compound	space group	case	method	remark	result	observed
MgBC	P-6m2	Cl substituting for B, 12.5% Cl	PBEsol	-	mean distance from the doped site to its 3 nearest neighbours 1.842 Å; change in volume per atom 44.83 %	-
AlN (10-10)	-	film thickness 8.1 Å	PBEsol	-	electron affinity 3.13 eV	AlN (P63mc): electron affinity 1.9 eV
Nb	-	(001)-cut slab, ≈12 Å thick, Nb → Mo substitution at the outermost Nb sites	PBE	-	density of states within about 0.2 eV of the Fermi level 1.378 states/eV per atom; spin polarisation near the Fermi level 2.12 %; largest spin moment on one atom 0.415 μB	-
gamma-GaSe	R3m, no. 160	-	LDA	doubtful: it includes the strain energy of another functional's geometry	energy of formation -0.53 eV/atom	GaSe (phase not stated): formation enthalpy -38 kcal/mol (298 K)
CoNiSi4	R-3m	neutral Co-on-Si antisite (10-fold site), 24-atom cell	PBEsol	-	mean outward shift of the defect site's first shell of neighbours -0.011 Å; largest shift of a host atom 0.042 Å	-
Cd2AsCl (11-20)	P3m1, no. 156	film thickness 4.5 Å	r2SCAN	doubtful: it includes the strain energy of another functional's geometry	surface energy 0.14 J/m2	-
TiSn3S4Te3Se	Cm, no. 8	-	PET-OMat-S (machine-learned potential)	-	bulk modulus 18 GPa	-
Hf2Sn2S7Te	Cm, no. 8	neutral Te self-interstitial, 24-site supercell	r2SCAN	-	largest shift of a host atom 0.169 Å	-
HfTaRu2O8	C2/m, no. 12	-	SevenNet-0 (machine-learned potential)	-	elastic Debye temperature 421.3 K	-
Fe2CoNi	Imm2	(100) surface, 6.2 Å film	LDA	-	work function 4.24 eV	-
CaAg (010)	Cmcm, no. 63	film thickness 22.8 Å	PBE	-	calculated band gap 0.00 eV	-
LuAgV4O12	P-1	-	PBEsol	-	lattice constant a 5.565 Å; lattice constant b 7.095 Å; lattice constant c 7.154 Å	-
cotunnite-type BaH2 (001)	-	film thickness 11.6 Å	PBEsol+D3(BJ)	-	electron affinity 1.16 eV	-
pyrite-type CoTe2	-	-	PBE	-	lattice constant a 6.332 Å; density 8.220 g/cm³; mean distance to the nearest neighbour 2.608 Å; shortest distance between two atoms 2.608 Å	a = 6.318 Å (pyrite, synthesized under high pressure); CoTe2 (marcasite, Pnnm): density 8 g/cm³ (from X-ray cell)
TlBi	F-43m	(110) surface, 4.8 Å film	rVV10	-	ionization energy 4.32 eV	-
GeSb2S4	R3m, no. 160	neutral S vacancy (site 3 of 4), 28-site supercell, all Δμ = 0 relative to the elemental phases	LDA	doubtful: it includes the strain energy of another functional's geometry	defect formation energy 2.28 eV	-
sellaite (MgF2)	-	-	PET-MAD-S 1.6 (machine-learned potential)	-	energy of formation -3.86 eV/atom	formation enthalpy -1124 kJ/mol (rutile)
tetragonal rutile SnO2 (110)	-	film thickness 13.5 Å	PBEsol	-	surface energy 1.14 J/m2	-
LiAu3	Pm-3m, no. 221	-	revPBE	doubtful	density of states within about 0.2 eV of the Fermi level 0.249 states/eV per atom	-
WVSe4	-	2D sheet	PBEsol	-	largest spin moment on one atom 0.435 μB	-
Mg2SnO2Se2	Cm, no. 8	-	PBEsol	-	mean distance from Sn to its 2 nearest neighbours 2.007 Å	-
perovskite LaLuO3 (001)	-	film thickness 5.8 Å	PBE	-	electron affinity 2.23 eV	-
Y2PS	P4/mmm, no. 123	-	PBE	doubtful	density of states within about 0.4 eV of the Fermi level 0.308 states/eV per atom; energy of mixing from YS and YP in the Fm-3m structure -59.77 meV/atom	-
TiNbO4	Imm2, no. 44	-	LDA	doubtful: it includes the strain energy of another functional's geometry	energy of formation -3.05 eV/atom	-
ordered Ga0.5Al0.5P	P-4m2, no. 115	Mg atom occupying a Ga lattice site, 1-in-8 replacement	LDA	doubtful	substitution energy 0.91 eV	-
ordered Hf0.5Ti0.5O2	P4/nbm, no. 125	-	PBE	-	volume 10.5 Å³/atom	-
Ag (111)	-	film thickness 7.2 Å	EAM (force field)	-	surface energy 0.90 J/m2	Ag (Fm-3m): mean surface energy 1.14 J/m²
HfSTe	P63mc, no. 186	-	PBE	doubtful: it includes the strain energy of another functional's geometry	energy of formation -1.04 eV/atom	-
Mn2CdSi (110)	P4/mmm, no. 123	film thickness 3.9 Å	PBEsol	-	net moment 1.58 μB/atom	-
AlScGaN3	I4mm	-	PBEsol	-	lattice constant a 3.046 Å; lattice constant c 12.61 Å; density 5.215 g/cm³; mean distance to the nearest neighbour 2.031 Å; shortest distance between two atoms 1.983 Å	-
YScInN3	Imm2, no. 44	Hg atom occupying an In lattice site, -1% biaxial strain in the (100) plane, 1/5 doping	r2SCAN+rVV10	-	largest spin moment on one atom 0.138 μB	-
Cs4SnTeS3	R3m, no. 160	-	PBEsol	-	volume 40.1 Å³/atom	-